Calculated properties

LaYAl2O6 (space group P4/mmm) was studied in DFT-PBE, where its unit-cell parameter a equals 3.770 angstrom, its length of lattice vector c equals 7.538 angstrom, its density ρ equals 5.855 g/cm^3, its mean NN distance equals 2.029 angstrom, its d_min(La–first shell) equals 2.666 angstrom and its longest La bond length in the first coordination shell equals 2.705 angstrom.